formula; space group; case; functional; remark; result
4H-germanium; -; +1.5% (10-10) biaxial strain; DFT-PBEsol; -; "strain energy per atom 4.881 meV atom⁻¹; mean in-plane normal stress in the tension-positive convention 2.213 GPa"
GeSi5N8; I-4, No. 82; uniaxial ε_[110] = +1.5%, ε⊥ = 0; DFT (LDA); -; "strain energy per atom 3.191 meV atom⁻¹; σ_uniaxial (tensile > 0) 7.227 GPa"
W2MoO9; Cmmm, No. 65; -2.25% biaxial strain parallel to (001), zero out-of-plane strain; DFT-r2SCAN; -; "strain energy per atom 24.71 meV atom⁻¹; mean in-plane normal stress in the tension-positive convention -11.88 GPa"
CdZnSSe; P3m1; +2.25% shear strain between [0001] and [11-20]; Stillinger-Weber (force field); -; "strain energy per atom 1.260 meV atom⁻¹; shearing stress 0.759 GPa"
ZnCdSn2O6; R3, No. 146; uniaxial strain ∥ [0001]: +1.2%; DFT (LDA); -; "strain energy per atom 0.641 meV atom⁻¹; σ_uniaxial (tensile > 0) 1.741 GPa"
TiPdSi2; Pmc2_1, No. 26; uniaxial strain ∥ [001]: -1.2%; SevenNet-l3i5 (machine-learned potential); doubtful: it relaxed to a cell whose proportions differ from the given one's by over 8%; "strain energy per atom 0.481 meV atom⁻¹; σ_uniaxial (tensile > 0) -0.844 GPa"
NiFe; P2/m, No. 10; [100]–[010] shear strain: +2.25%; EAM (force field); -; "strain energy per atom 4.257 meV atom⁻¹; shearing stress 5.743 GPa"
RuCoAl; Cmcm, No. 63; +2% (001) biaxial strain; DFT-PBEsol; doubtful; strain energy per atom 11.61 meV atom⁻¹
Mo2S3Te; P3m1; +1% uniaxial strain along [11-20]; DFT (LDA); -; "strain energy per atom 1.162 meV atom⁻¹; σ_uniaxial (tensile > 0) 1.960 GPa"
LiAsF6; R-3; -0.8% biaxial strain in the (0001) plane; DFT-r2SCAN; doubtful: the pseudopotential, basis or grid may have caused an error; "strain energy per atom 0.657 meV atom⁻¹; mean in-plane normal stress in the tension-positive convention -0.378 GPa"
TiMo3S8; P-6m2; -1% biaxial strain in the (0001) plane; PBE+D3(BJ); -; "strain energy per atom 3.168 meV atom⁻¹; mean in-plane normal stress in the tension-positive convention -2.728 GPa"
PZT 50/50 (Pb2ZrTiO6); Pmm2, No. 25; +1% biaxial strain parallel to (100), zero out-of-plane strain; DFT-PBEsol; -; "strain energy per atom 1.822 meV atom⁻¹; mean in-plane normal stress in the tension-positive convention 2.406 GPa"
Na2TaNbO6; P4/mmm, No. 123; uniaxial strain ∥ [110]: +2.4%; DFT (LDA); -; "strain energy per atom 5.158 meV atom⁻¹; σ_uniaxial (tensile > 0) 5.774 GPa"
TiVO4; P-42_1m, No. 113; uniaxial ε_[110] = +3%, ε⊥ = 0; SevenNet-l3i5 (machine-learned potential); -; "strain energy per atom 11.05 meV atom⁻¹; σ_uniaxial (tensile > 0) 10.23 GPa"
WMoSi4; P2, No. 3; +2% biaxial strain parallel to (001), zero out-of-plane strain; PET-OMat-S (machine-learned potential); -; "strain energy per atom 16.25 meV atom⁻¹; mean in-plane normal stress in the tension-positive convention 9.204 GPa"
NaLiAl2O4; Pc, No. 7; -1% (100) biaxial strain; MACE-MPA-0 (machine-learned potential); -; "strain energy per atom 1.119 meV atom⁻¹; mean in-plane normal stress in the tension-positive convention -1.582 GPa"
CdMnAsCl; R3m, No. 160; -2% (10-10) biaxial strain; PET-OMat-S (machine-learned potential); not the ground state; "strain energy per atom 2.367 meV atom⁻¹; mean in-plane normal stress in the tension-positive convention -0.660 GPa"
Li2TiWO6; R3, No. 146; uniaxial strain ∥ [0001]: -2.25%; PET-OMAD-S (machine-learned potential); -; "strain energy per atom 3.178 meV atom⁻¹; σ_uniaxial (tensile > 0) -4.528 GPa"
Cd3Hg2Te5; R3m, No. 160; -2% (100) biaxial strain; DFT-PBE; -; "strain energy per atom 5.781 meV atom⁻¹; mean in-plane normal stress in the tension-positive convention -1.230 GPa"
cadmium metastannate (CdSnO3); R32, No. 155; +2% (11-20) biaxial strain; DFT-PBE; -; "strain energy per atom 5.525 meV atom⁻¹; mean in-plane normal stress in the tension-positive convention 3.372 GPa"
Ag5PS4I2; Amm2, No. 38; +2% biaxial strain parallel to (001), zero out-of-plane strain; DFT-PBEsol; -; "strain energy per atom 6.429 meV atom⁻¹; mean in-plane normal stress in the tension-positive convention 2.141 GPa"
Ga2BAs3; Imm2, No. 44; -1% (010) biaxial strain; DFT (LDA); -; "strain energy per atom 2.387 meV atom⁻¹; mean in-plane normal stress in the tension-positive convention -2.054 GPa"
HgCdSTe; R3m; +0.75% biaxial strain in the (10-10) plane; DFT (LDA); -; "strain energy per atom 0.595 meV atom⁻¹; mean in-plane normal stress in the tension-positive convention 0.464 GPa"
Rb3CuO2; P2_1/c, No. 14; [100]–[010] shear strain: +4.5%; PET-MAD-S 1.6 (machine-learned potential); -; "strain energy per atom 1.802 meV atom⁻¹; shearing stress 0.542 GPa"
calcium metaniobate (CaNb2O6); P4_2/mnm, No. 136; -3.6% biaxial strain parallel to (001), zero out-of-plane strain; PET-OMAD-S (machine-learned potential); -; "strain energy per atom 40.79 meV atom⁻¹; mean in-plane normal stress in the tension-positive convention -15.73 GPa"
Ag2PbGeSe4; I-4; +1% uniaxial strain along [110]; DFT-PBE; -; "strain energy per atom 0.218 meV atom⁻¹; σ_uniaxial (tensile > 0) 0.238 GPa"
PtAgCu2; R-3m; -1.6% uniaxial strain along [0001]; EAM (force field); -; "strain energy per atom 1.925 meV atom⁻¹; σ_uniaxial (tensile > 0) -2.784 GPa"
indium antimonide (InSb); Pmmn, No. 59; uniaxial ε_[010] = -3%, ε⊥ = 0; PET-OMAD-S (machine-learned potential); -; "strain energy per atom 9.880 meV atom⁻¹; σ_uniaxial (tensile > 0) -4.198 GPa"
Sr2ZrTiO6; I4/m, No. 87; uniaxial strain ∥ [001]: -0.5%; DFT-PBEsol; -; "strain energy per atom 0.280 meV atom⁻¹; σ_uniaxial (tensile > 0) -1.484 GPa"
hexagonal lanthana; P-3m1, No. 164; -3% (0001) biaxial strain; PBE+D3(BJ); -; "strain energy per atom 22.80 meV atom⁻¹; mean in-plane normal stress in the tension-positive convention -7.729 GPa"
Cd3Se2Te; P3m1, No. 156; +3% biaxial strain parallel to (0001), zero out-of-plane strain; bond-order (force field); -; "strain energy per atom 16.48 meV atom⁻¹; mean in-plane normal stress in the tension-positive convention 2.814 GPa"
Nb3TaO8; C222, No. 21; +2% (100) biaxial strain; DFT-PBEsol; -; "strain energy per atom 6.845 meV atom⁻¹; mean in-plane normal stress in the tension-positive convention 4.862 GPa"